Simulation summary

ScAl$_2$N$_3$ (P3m1), V$_{Sc}^{0}$ center (site 2 of 2), 48-site supercell; PBEsol0; calculated gap between the highest occupied and lowest unoccupied levels: 1.315 eV; highest spin moment of any atom: 0.629 μB
B20 iron monosilicide, Os$_{Fe}$ center, 1/16 substitution; PBEsol; calculated gap between the highest occupied and lowest unoccupied levels: 0.067 eV
InGa$_5$P$_3$Sb$_3$ (P1), In$_{Sb}^{0}$ center (site 3 of 3), 24-site supercell; HSE06; calculated gap between the highest occupied and lowest unoccupied levels: 0.000 eV
SnSi2Ge3 (P63mc), neutral Si-on-Ge antisite (next to 3 Si and 1 Sn), 36-atom cell; PBEsol; calculated gap between the highest occupied and lowest unoccupied levels: 0.000 eV
Sb$_4$Te$_3$ (R-3m); AM05; calculated gap between the highest occupied and lowest unoccupied levels: 0.000 eV
In$_6$NAs$_5$ (Cm), Sn$_{As}$ center (site 2 of 3), 1/15 substitution; HSE06; calculated gap between the highest occupied and lowest unoccupied levels: 0.000 eV
In6Al2P7Sb (R3m), neutral In vacancy (site 6 of 6), 48-atom cell; HSE06 (remark: doubtful: the run may have ended in a false, metastable or unconverged electronic or spin state); calculated gap between the highest occupied and lowest unoccupied levels: 0.000 eV; total magnetization of the cell: 1 μB; highest spin moment of any atom: 0.511 μB
LaO8P2Ti (C2, No. 5); HISS; calculated gap between the highest occupied and lowest unoccupied levels: 4.716 eV; highest spin moment of any atom: 0.767 μB
Rb2PtTe2 (C2/m), Bi substituting for Pt, 1 in 7; DD-PBE0; calculated gap between the highest occupied and lowest unoccupied levels: 0.947 eV; total magnetization of the cell: 1 μB; highest spin moment of any atom: 0.346 μB
Pb$_3$SnSe$_4$ (Cmmm), Bi$_{Pb}$ center (site 2 of 2), 16.7% Bi doping; HSE06; calculated gap between the highest occupied and lowest unoccupied levels: 0.000 eV
Pb$_3$SnSSe$_3$ (Pmm2), P$_{Se}$ center (site 2 of 3), 1/12 substitution; r2SCAN; calculated gap between the highest occupied and lowest unoccupied levels: 0.000 eV
Ba2GaSnP (P-1), neutral hydrogen at an interstitial site, 30-atom host supercell; r2SCAN; calculated gap between the highest occupied and lowest unoccupied levels: 0.000 eV
ordered In$_{0.5}$Ga$_{0.5}$As$_{0.75}$Sb$_{0.25}$ (Fmm2); PBEsol; calculated gap between the highest occupied and lowest unoccupied levels: 0.000 eV
ZnGa$_2$SnN$_4$ (Pmm2), V$_{Ga}^{0}$ center, 32-site supercell; HISS; calculated gap between the highest occupied and lowest unoccupied levels: 1.318 eV; total magnetization of the cell: 3 μB; highest spin moment of any atom: 0.705 μB
FeSi-type RuSi (P213), Zn substituting for Si, 1 in 16; WC; calculated gap between the highest occupied and lowest unoccupied levels: 0.000 eV
Cr$_5$Al (Cmmm), Ge$_{Al}$ center, 1/4 substitution; HSE06 (remark: doubtful: the moment doesn't fit the electron count, so bands are partly filled on this k-mesh); calculated gap between the highest occupied and lowest unoccupied levels: 0.000 eV; total magnetization of the cell: 12.25 μB; highest spin moment of any atom: 3.236 μB
CaAuP (P6$_3$/mmc), Si$_{P}$ center, 1/8 substitution; HSE06; calculated gap between the highest occupied and lowest unoccupied levels: 0.000 eV
wolframite-type scandium tantalate, Pt$_{Sc}$ center, 25% Pt doping; PBEsol; calculated gap between the highest occupied and lowest unoccupied levels: 0.000 eV
CaAl$_2$S$_2$Se$_2$ (Cccm), V$_{Al}^{0}$ center, 56-site supercell; GW (G0W0@r2SCAN); calculated gap between the highest occupied and lowest unoccupied levels: 1.423 eV
Ti$_2$Pd$_2$InSb (Fdd2), Ti$_{i}^{0}$ center, 24-site supercell; HISS; calculated gap between the highest occupied and lowest unoccupied levels: 0.000 eV; total magnetization of the cell: 4 μB; highest spin moment of any atom: 1.334 μB
SrRu$_2$O$_6$ (P-31m), Al$_{O}$ center, 16.7% Al doping; HLE17; calculated gap between the highest occupied and lowest unoccupied levels: 0.000 eV
ordered In$_{0.75}$Al$_{0.25}$Sb (I-42m); N12; calculated gap between the highest occupied and lowest unoccupied levels: 0.000 eV
Ba$_6$S$_5$Te (C2/m), Bi$_{Te}$ center, 1/4 substitution; SOGGA11-X; calculated gap between the highest occupied and lowest unoccupied levels: 2.464 eV; total magnetization of the cell: 1 μB
Tl$_2$HgSiTe$_4$ (I-42m); PBEsol; calculated gap between the highest occupied and lowest unoccupied levels: 0.159 eV